Computed values

- SiGeO<sub>4</sub> (Cmmm), (010) face, 12.3 Å film: HSE06@PBE E<sub>vac</sub> − E<sub>CBM</sub> 4.93 eV
- Zr<sub>3</sub>Ti<sub>3</sub>Au<sub>2</sub> (Pmm2): DFT-PBEsol density of states within about 0.4 eV of the Fermi energy 1.073 states/eV per atom
- Cs<sub>2</sub>V<sub>5</sub>O<sub>13</sub> (I4mm): PBEsol+DMFT largest lasting magnetic moment of any d shell in the paramagnetic regime 0.887 Bohr magnetons, largest instantaneous d-shell moment m<sub>inst</sub> 1.623 Bohr magnetons
- Hf<sub>4</sub>ZrC<sub>5</sub> (I4/m), (110) face, 15.5 Å film: HSEsol (remark: doubtful: it includes the strain energy of another functional's geometry) specific surface energy 3.03 J/m²
- Cd<sub>3</sub>Zn<sub>4</sub>O<sub>7</sub> (Cm), point defect Cu<sub>Zn</sub> (site 3 of 4), 1 in 12: hybrid DFT (HSE06) energy of substitution 2.23 eV
- La<sub>2</sub>Au<sub>2</sub>Ga (P4/mbm), (100) face, 11.8 Å film: TASK density of states within about 0.2 eV of the Fermi energy 0.683 states/eV per atom
- CeCuOS (P4/nmm), point defect Vac<sub>O</sub><sup>0</sup>, 32-atom cell: DFT (r2SCAN) density of states within about 0.4 eV of the Fermi energy 0.416 states/eV per atom, spin polarization near the Fermi level 85.91 %, total spin moment per cell 7.999 Bohr magnetons, maximum spin magnetic moment on a single atom 0.969 Bohr magnetons
- Ag<sub>3</sub>AuSn (Cm): DFT-PBEsol density of states within about 0.4 eV of the Fermi energy 0.281 states/eV per atom, Voigt–Reuss–Hill shear modulus 27.41 GPa, modulus of elasticity (Hill average) 76.06 GPa, Poisson's ratio (Hill) 0.388, longitudinal sound speed in the polycrystalline material 3.544 km/s, shear sound speed (polycrystalline) 1.519 km/s
- sudovikovite (PtSe<sub>2</sub>), point defect Sc<sub>Pt</sub>, 1 in 9: MS1 density of states within about 0.4 eV of the Fermi energy 0.202 states/eV per atom
- Sc<sub>2</sub>Ag<sub>2</sub>Al (Cmmm): PET-OMat-S (machine-learned potential) formation energy per atom -0.31 eV atom⁻¹
- Ni<sub>3</sub>Ge<sub>4</sub> (C2/m): DFT (r2SCAN) density of states within about 0.4 eV of the Fermi energy 0.355 states/eV per atom
- Hf<sub>2</sub>ZrCoCu<sub>2</sub>Al<sub>3</sub> (Amm2), (010) face, 11.1 Å film: DFT (r2SCAN) work function 3.53 eV
- FrOsF6 (R-3): DFT-PBEsol Voigt–Reuss–Hill shear modulus 5.18 GPa, modulus of elasticity (Hill average) 12.88 GPa, C11 17.03 GPa, C12 3.04 GPa, C13 3.05 GPa, C33 23.98 GPa
- Ca<sub>2</sub>NiC<sub>2</sub> (P-3m1): PBEsol+DMFT largest lasting magnetic moment of any d shell in the paramagnetic regime 0.034 Bohr magnetons, largest instantaneous d-shell moment m<sub>inst</sub> 0.949 Bohr magnetons, effective mass enhancement 1.021
- ZrTi<sub>2</sub>Fe<sub>3</sub> (P4/mmm): EAM (force field) cell volume per atom 14.6 Å3/atom
- TeSe<sub>2</sub> (R-3m): MGGAC calculated band-gap energy 0.66 eV